Calculated properties

[r2SCAN] amorphous InGaZnO4 of low density (5.53 g/cm³), Zn atom (bonded to 4 O; 2.16 Å from the defect) at an O vacancy (charge 0; the missing O was bonded to 1 In, 1 Ga and 1 Zn; nearest metals Zn at 2.2 Å, In at 2.2 Å, Ga at 2.6 Å, Zn at 3.2 Å and Zn at 3.3 Å) (remark: such values missed their lab check; a learned potential made the glass; it may ionize in a larger cell): nuclear quadrupole coupling constant C_Q of ⁶⁷Zn = -32.8 MHz, ηQ = 0.64